1. silicon (100) (clean p(2×2) buckled-dimer starting surface, added fluorine coverage 13.5 nm⁻²), one impact of a neutral 25 eV Ne atom, incident along the normal, aimed at a point 0.1 Å from the highest Si atom, on a line that passes 1.30 Å from F 0.8 Å above the top and 1.50 Å from F 0.6 Å above the top, slab at 0 K, at the moment of the greatest force on the projectile: RPBE on r2SCAN geometries (remark: not checked against measurements; one trajectory, not a mean) E_pot relative to the resting slab plus the isolated projectile 16.18 eV